Simulation summary

## Zn(iPr)2 adsorbed on α-cristobalite SiO2(101) with 4.9 single silanols per nm², coverage 0.61 per nm², intact
ωB97M-V//r2SCAN+rVV10 results
remark: the same calculation in r2SCAN+rVV10 missed its lab check
adsorption energy (negative if bound): -0.79 eV

## adsorbed HCHO on amorphous Al$_2$O$_3$ at an OH coverage of 7.2 groups per nm², coverage 0.90 × 10¹⁴ cm⁻², molecular state
ωB97M-V//r2SCAN+rVV10 results
remark: not checked against measurements; one small patch, and a learned potential made the glass; the surface is metastable, as it has a lower form; at best metastable, as a reacted form is lower in r2SCAN+rVV10
adsorption energy (negative if bound): -0.93 eV

## acetylacetone (enol) adsorbed on Ru(0001), with a quarter layer of O in hcp hollows (2×2), coverage 0.99 × 10¹⁴ cm⁻², molecular state
RPA@PBEsol//r2SCAN+rVV10 results
remark: not checked against measurements
adsorption energy (negative if bound): -1.02 eV

## CoCp(CO)2 adsorbed on Si(111), with one H on each top Si atom, coverage 0.87 × 10¹⁴ cm⁻², molecular state
HSE06-D3//r2SCAN+rVV10 results
remark: not checked against measurements
adsorption energy (negative if bound): -0.49 eV

## Mo(NtBu)2(NMe2)2 adsorbed on bare Mo(110), coverage 0.65 × 10¹⁴ cm⁻², molecular state
vdW-DF2 results
remark: the same calculation in r2SCAN+rVV10 missed its lab check; at best metastable, as a reacted form is lower in r2SCAN+rVV10
adsorption energy (negative if bound): -2.61 eV

## NH$_3$ on aminated m-HfO$_2$(001) (3.8 bridging NH$_2$ and 3.8 bridging OH per nm²), coverage 0.95 × 10¹⁴ cm⁻², molecular state
HSE06-D3//r2SCAN+rVV10 results
remark: not checked against measurements; the surface is metastable, as it has a lower form
adsorption energy (negative if bound): -0.91 eV

## hydroxylated anatase TiO$_2$(001) (4.7 terminal OH per nm²) with adsorbed NbCl$_5$, coverage 0.78 × 10¹⁴ cm⁻², molecular state
rev-vdW-DF2//r2SCAN+rVV10 results
remark: not checked against measurements; the real surface's reconstruction is left out
adsorption energy (negative if bound): -1.17 eV